## an O vacancy near the interface of amorphous SiO2 on amorphous InGaZnO4 (model 2), 6.6 Å into the amorphous InGaZnO4 from interface 1
TASK results
remark: one site in one model; the glass itself may hold the carrier; a nearby site is lower; a lower state of another sort isn't counted; a lower structure may be missing; the same calculation in HSE06 missed its lab check
transition level above valence band of amorphous InGaZnO4 (+2/0): 1.51 eV

## missing O atom near the interface of amorphous Al2O3 with amorphous InGaZnO4, distance to interface 2 = 2.5 Å, in a-InGaZnO4, nearest neighbors 1 × Ga, 2 × In, 1 × Zn
HISS results
remark: one site in one model; a metastable level in HSE06; a nearby site is lower; a lower state of another sort isn't counted; not converged with the cell's size; the same calculation in HSE06 missed its lab check
transition level above valence band of amorphous InGaZnO4 (+1/0): 1.56 eV